First-principles data

## Cl1 Si1 Y1 [Cmcm]
r2SCAN+rVV10 results
E_exf: 13.7 meV/Å²

## Ba1 Cu2 S1 Se1 [Pnma]
HSE results
theoretical energy gap: 1.88 eV

## Ba2 Ca1 Pd2(10-11) surface [R-3]
r²SCAN results
vacuum work function: 2.37 eV

## O4 Si1 Zr1 [I4_1/amd]
r²SCAN results
stabilisation energy of the self-trapped hole relative to the delocalised hole: 0.32 eV
energy of the self-trapped hole level above the valence band maximum: 1.27 eV

## As1 Ge1 Ir1 [Pmn2_1]
r²SCAN results
theoretical energy gap: 0.06 eV

## Co1 Ge2 Y2 [C2/m]
r²SCAN results
heat of formation: -0.77 eV per atom

## Cs3C8 [R-3m]
r2SCAN+rVV10 results
ρ_calc: 2.50 g/cc
E_compound − E_competing phases: 21 meV/atom
atomisation energy per atom: 5.87 eV per atom
Fermi-level density of states: 0.41 per eV per atom

## As1 Ge1 Rh1 [P2_1/c]
r²SCAN results
net spin moment: 0.00 μB/atom

## Ga2 Ni1 Pt1 [Fm-3m]
r²SCAN results
average volume per atom: 13.5 Å³/atom

## Al1 O4 Sb1 [Cmmm]
r2SCAN+rVV10 results
average volume per atom: 10.1 Å³/atom

## Si: the Si(001) surface with 3 Ge added, structure 274d1b
PBEsol results
energy change from the start: -1.14 eV

## Na1 P4 Zr3 [R-3m]
r²SCAN results
net spin moment: 0.00 μB/atom